According to BEEF-vdW, the (0 0 1) surface plane of AlO₄V (No. 12) (6.0 Å thick film) has an E_vac − E_CBM of 4.91 eV.
At the PBEsol level, the (110) surface of BaGeP2 (I-42d) (20.3 Å film) shows an E_vac − E_CBM of 3.14 eV.
At the HSEsol level, the (0 0 1) surface plane of MoO₄Zn (No. 13) (7.3 Å thick film) shows an E_vac − E_CBM of 4.85 eV.
At the HLE16 level, a (10-10) film of Li3YAs2 (about 11 Å thick (on the ordered crystal's own axes)) shows an E_vac − E_CBM of 3.73 eV.
At the TASK level, the (1 0 0) surface plane of KLi₂Sb (No. 59) (14.2 Å thick film) shows an E_vac − E_CBM of 0.81 eV.
According to r2SCAN, the (010) surface of Na2Cu2ZrS4 (C2/m) (3.7 Å film) has an E_vac − E_CBM of 2.75 eV.
According to PBEsol, a slab model of the (10-10) surface of Be₃N₂ (approximately 7 Å thick, with Zn on the outermost Be sites) has an E_vac − E_CBM of 2.71 eV.
According to HSEsol, an I_Br center (site 2 of 3) in a sheet of AlAuBr₃Cl (1 out of 18) (remark: doubtful) has an E_vac − E_CBM of 3.13 eV.
At the vdW-DF-cx level, the (10-10) surface of Al3PAs2 (P63mc) (6.9 Å film) shows an E_vac − E_CBM of 3.93 eV.
At the LDA level, the (1 1 0) surface plane of HgIn₄Se₃ (No. 31) (12.0 Å thick film) shows an E_vac − E_CBM of 4.13 eV.
According to HSE06, a V_S[0] center (next to 1 Cr and 2 In) in a sheet of CrInS₃ (supercell size: 20 atoms) (remark: doubtful) has an E_vac − E_CBM of 5.16 eV.
At the PBEsol level, the (11-20) surface plane of B₂Ga₃P₃Sb₂ (No. 160) (7.5 Å thick film) shows an E_vac − E_CBM of 4.30 eV.
At the rev-vdW-DF2 level, a sheet of HfZr3S8 (R-3m) (2 layers) shows an E_vac − E_CBM of 5.59 eV.
At the HSE06 level, the (0 0 1) surface plane of Rb₂Te₅ (No. 12) (5.1 Å thick film) shows an E_vac − E_CBM of 2.47 eV.
At the r2SCAN level, the (0 1 0) surface plane of BrTe₂ThTl (No. 11) (6.7 Å thick film) shows an E_vac − E_CBM of 4.06 eV.
According to r²SCAN+D3(BJ)-ATM, a neutral V vacancy in a sheet of MgV2O2F8 (26-atom cell) (remark: doubtful) has an E_vac − E_CBM of 9.13 eV.
At the HSE06 level, the (0 1 0) surface plane of double perovskite CoLa₂O₆Pt (5.8 Å thick film) shows an E_vac − E_CBM of 4.45 eV.
At the HISS level, a two-dimensional (2D) nanosheet of ReS₆TaW shows an E_vac − E_CBM of 4.27 eV.
At the PBEsol level, the (100) surface of CuGa2AsSe2 (Cmc21) (11.9 Å film) shows an E_vac − E_CBM of 4.05 eV.
At the r2SCAN level, the (11-20) surface plane of Br₃Cs (No. 166) (12.8 Å thick film) shows an E_vac − E_CBM of 4.32 eV.
According to PBEsol, the (11-20) surface plane of CdS₂SeZn₂ (No. 160) (5.9 Å thick film) has an E_vac − E_CBM of 3.80 eV.
According to HSE06, the (0 0 1) surface plane of PbTe₂ (No. 58) (11.8 Å thick film) has an E_vac − E_CBM of 4.08 eV.
According to LDA, the (1 0 0) surface plane of NaRbSe (No. 129) (12.0 Å thick film) has an E_vac − E_CBM of 2.58 eV.
According to WC, the (1 0 0) surface plane of BeCd₃Te₄ (No. 121) (12.5 Å thick film) has an E_vac − E_CBM of 4.65 eV.
At the HSEsol level, a slab model of the (11-20) surface of ordered InP₀.₇₅As₀.₂₅ (thickness ≈ 10 Å, indexed as {110} in the underlying cubic cell) shows an E_vac − E_CBM of 4.02 eV.
According to LDA, the (0 1 0) surface plane of MgPb₃S₃Se (No. 8) (10.2 Å thick film) has an E_vac − E_CBM of 4.24 eV.
At the HSE06+D3 level, a sheet of HfTe5 (Cm) (2 layers) shows an E_vac − E_CBM of 4.25 eV.
At the LDA level, the (1 0 1) surface plane of Cl₄K₂O₂Os (No. 139) (21.7 Å thick film) shows an E_vac − E_CBM of 4.49 eV.
According to r2SCAN, a two-dimensional (2D) nanosheet of GeInS₃ has an E_vac − E_CBM of 4.46 eV.
At the r2SCAN level, the (010) surface of AgMnO2 (C2/m) (8.6 Å film) (remark: not the ground state) shows an E_vac − E_CBM of 3.83 eV.
According to WC, the (1 0 0) surface plane of Ga₂InP₂Sb (No. 44) (8.1 Å thick film) has an E_vac − E_CBM of 4.00 eV.
According to HSE12+SOC, the (100) surface of Rb2MgClBr3 (Immm) (7.5 Å film) has an E_vac − E_CBM of 1.68 eV.